DFT results

With RPBE on r²SCAN+rVV10 geometries, we obtain for a shorted capacitor of wurtzite Al0.67Sc0.33N (0001) between Ru-ended RuAl(001) electrodes (8 cation planes thick, ordered alloy with zigzag chains of the rarer cation, CsCl-type RuAl strained to fit the film, abrupt single-domain model, polarized from bottom to top, with one N moved from the film's outermost layer into the electrode at the bottom interface, one per 83 Å², neutral cell) (remark: not checked against measurements; the electrode is strained by up to 5.5%) a N transfer energy from the film into the electrode of 2.05 eV.